Calculated properties

bare TiN(100), MoO2Cl2 adsorbed on a full inhibitor layer of ethanethiol (bound by EtSH → C2H5S* + ½ H2; 5.0 per nm²), 1.78 nm² cell | r²SCAN+rVV10 (remark: not checked against measurements) | E_ads of the molecule (negative = bound): -0.29 eV
bare Cu(111) surface, tetrakis(ethylmethylamido)hafnium adsorbed, 1.48 nm² cell | r²SCAN+rVV10 | E_ads of the molecule (negative = bound): -1.93 eV
amorphous Al2O3 with 7.2 OH per 100 Å² of surface, MoCl5 adsorbed on a full inhibitor layer of butyl(dimethylamino)dimethylsilane (bound by SiMe2(nBu)(NMe2) + H* → SiC6H15* + C2H7N; 2.7 per nm²), less one molecule per cell,, 1.11 nm² cell | rev-vdW-DF2//r²SCAN+rVV10 (remark: not checked against measurements; one patch of a glass that a learned potential made; the reference layer relaxed to a lower form; the slab has a lower form) | E_ads of the molecule (negative = bound): -0.98 eV
amorphous SiO2 with 4.1 OH per 100 Å² of surface, (cyclopentadienyl)trimethoxohafnium adsorbed on a full inhibitor layer of bis(dimethylamino)dimethylsilane (bound by SiMe2(NMe2)2 + H* → SiC4H12N* + C2H7N; 2.1 per nm²), less one molecule per cell,, 1.45 nm² cell | rev-vdW-DF2//r²SCAN+rVV10 (remark: not checked against measurements; one patch of a glass that a learned potential made; the reference layer relaxed to a lower form; the slab has a lower form) | E_ads of the molecule (negative = bound): -0.78 eV
amorphous Si3N4 with 4.3 NH2 and 4.3 NH per nm², Mo(CO)6 adsorbed on a full inhibitor layer of HCOOH (bound by HCOOH + NH2* → CHO2* + NH3; 4.3 per nm²), less one molecule per cell,, 1.16 nm² cell | HSE06-D3(BJ)//r²SCAN+rVV10 (remark: not checked against measurements; one patch of a glass that a learned potential made; the slab has a lower form) | E_ads of the molecule (negative = bound): -0.70 eV
amorphous HfO2 with 6.7 OH per 100 Å² of surface, trichloro(cyclopentadienyl)hafnium adsorbed on a full inhibitor layer of (dimethylamino)trimethylsilane (bound by SiMe3(NMe2) + H* → SiC3H9* + C2H7N; 2.5 per nm²), less one molecule per cell,, 1.19 nm² cell | rev-vdW-DF2//r²SCAN+rVV10 (remark: not checked against measurements; includes a rearrangement of the surface; one patch of a glass that a learned potential made) | E_ads of the molecule (negative = bound): -0.96 eV
bare W(110), (cyclopentadienyl)tris(dimethylamido)hafnium adsorbed on a full inhibitor layer of bis(dimethylamino)dimethylsilane (bound by SiMe2(NMe2)2 → SiC4H12N* + C2H6N*; 1.3 per nm²), 1.48 nm² cell | r²SCAN+rVV10 (remark: not checked against measurements) | E_ads of the molecule (negative = bound): -0.76 eV
bare Ru(0001) surface, bis(cyclopentadienyl)ruthenium adsorbed on a full inhibitor layer of butylphosphonic acid (bound by BuPO3H2 → PC4H10O3* + ½ H2; 5.7 per nm²), 1.57 nm² cell | r²SCAN+rVV10 (remark: not checked against measurements; the reference layer relaxed to a lower form) | E_ads of the molecule (negative = bound): -0.56 eV
bare Mo(110), butyltrihydroxysilane adsorbed, 1.12 nm² cell | RPBE//r²SCAN+rVV10 (remark: not checked against measurements) | E_ads of the molecule (negative = bound): 0.06 eV
hydroxylated m-ZrO2(-111) with 4.5 bridging OH/nm², tetrakis(dimethylamido)hafnium adsorbed on a full inhibitor layer of bis(dimethylamino)dimethylsilane (bound by SiMe2(NMe2)2 + H* → SiC4H12N* + C2H7N; 2.3 per nm²), less one molecule per cell,, 1.33 nm² cell | HSE06-D3(BJ)//r²SCAN+rVV10 (remark: not checked against measurements) | E_ads of the molecule (negative = bound): -2.10 eV
native oxide of tungsten, modeled as amorphous WO3 with 4.1 OH per nm², bis(ethylcyclopentadienyl)ruthenium adsorbed on a full inhibitor layer of trimethoxy(propyl)silane (bound by Si(nPr)(OMe)3 + H* → SiC5H13O2* + CH4O; 2.0 per nm²), 1.46 nm² cell | optB88-vdW//r²SCAN+rVV10 (remark: not checked against measurements; one patch of a glass that a learned potential made) | E_ads of the molecule (negative = bound): -1.09 eV
amorphous TiO2 with 4.1 OH per 100 Å² of surface, tetrakis(dimethylamido)hafnium adsorbed on a full inhibitor layer of acetic acid (bound by AcOH + OH* → C2H3O2* + H2O; 4.1 per nm²), 1.46 nm² cell | HSE06-D3(BJ)//r²SCAN+rVV10 (remark: not checked against measurements; one patch of a glass that a learned potential made) | E_ads of the molecule (negative = bound): -1.00 eV
amorphous Ta2O5 with 4.7 OH per 100 Å² of surface, tetrakis(dimethylamido)hafnium adsorbed on a full inhibitor layer of ethanol (bound by EtOH + OH* → C2H5O* + H2O; 4.7 per nm²), 1.27 nm² cell | HSE06-D3(BJ)//r²SCAN+rVV10 (remark: not checked against measurements; one patch of a glass that a learned potential made; the slab has a lower form) | E_ads of the molecule (negative = bound): -1.29 eV